Simulation summary

| Formula | Case | Functional | Signed vertical distance of Ir above the clean slab's top atoms [Å] | Shift of Ir from its lattice site [Å] | Distance between Ir and the closest Si atom [Å] | Distance between Ir and the closest Rh atom [Å] | Bader charge of the iridium atom [e] | max. host atom displacement [Å] |
|---|---|---|---|---|---|---|---|---|
| iridium substituted for one silicon atom 1.4 Å beneath the silicon-terminated (011) surface of RhSi with the MnP-type structure | b < a < c setting | rev-vdW-DF2 | -1.40 | 0.34 | 2.34 | 2.52 | -0.55 | 0.48 |